Calculated properties

Compound & Space group & Case & Method & Remark & Result \\
\hline
AlMo3 & No. 223 & Na substituting for Mo (Na_{Mo}), rich limits from the elemental reference phases or the onset of spontaneous vacancy formation, neglecting secondary compound phases & RPBE on r2SCAN geometries & not checked against measurements & dissolution energy of Na from bulk Na (Mo-rich) 3.83 eV; dissolution energy of Na from bulk Na (Al-rich) 3.52 eV \\
amorphous Ga-Zn mixed oxide with a molar Ga-to-Zn ratio of 5:1 & - & O atom (bonded to 1 Ga and 2 Zn; 3.99 Å from the defect) at interstitial H (charge +1; as a hydroxyl; nearest metals Ga at 2.4 Å, Ga at 2.5 Å, Ga at 2.5 Å, Zn at 3.0 Å and Ga at 3.1 Å) & DFT (r2SCAN) & not checked against measurements; a learned potential made the glass; without the cell's charged background, about 0.2 eV higher per unit of positive charge; with the core hole its sign may differ & initial-state O 1s core-level binding energy shift relative to the O average in the defect-free film -0.25 eV; initial-state O 1s core-level binding energy shift relative to the same atom in the defect-free structure 0.03 eV \\